Computed values

Formula & Space group & Theory & Formation energy [eV per atom] \\
\hline
Be15C8Li & F-43m & DFT-r2SCAN & -0.22 \\
BeHfLuO6Sc & P2_1 & DFT-r2SCAN & -3.47 \\
Ga6Ge2Ir4Os & I4_122 & DFT-r2SCAN & -0.36 \\
AsPt4Te2 & R3m & r2SCAN+D4 & -0.29 \\
Fe3Pt2 & I4/mmm & DFT-r2SCAN & -0.26 \\
As2BaCuO7 & P2_1/c & r2SCAN+U & -1.83 \\
As2SeTe2 & P2_1/c & r2SCAN+D4 & -0.02 \\
AgBaCuSiTe4 & I-4 & DFT-r2SCAN & -0.60 \\
Sc3Ti5C8 & R-3m & DFT-r2SCAN & -0.71 \\
Cu6GaIn4LuO12 & P-31m & DFT-r2SCAN & -1.54 \\
Ge4SiSn3 & C2 & r2SCAN+rVV10 & 0.04 \\
B4Mg3Mn5O16 & P1 & r2SCAN+U & -2.54 \\
Mg6Cd2SeS7 & I4/mmm & DFT-r2SCAN & -1.39 \\
GeSeS & I212121 & r2SCAN+rVV10 & -0.35 \\
Co2MnNi & Fm-3m & DFT-r2SCAN & 0.02 \\
NiCmO3 & Pnma & DFT-r2SCAN & -2.36 \\
BiFePa & F-43m & DFT-r2SCAN & -0.03 \\
ScTc2 & P6_3/mmc & DFT-r2SCAN & -0.31 \\
ThCr2Si2-type BaPd2As2 & I4/mmm & DFT (LDA) & -0.80 \\
Bi4Pb5Se2Sn2Te11 & P-1 & DFT-r2SCAN & -0.36 \\
BaCeP2 & Fd-3m & r2SCAN+rVV10 & -1.45 \\
Ir2Ru & P6_3/mmc & r2SCAN+rVV10 & -0.02 \\
Sb4Se5S & R3m & r2SCAN+rVV10 & -0.26 \\
PtSSe & F-43m & r2SCAN+rVV10 & -0.43 \\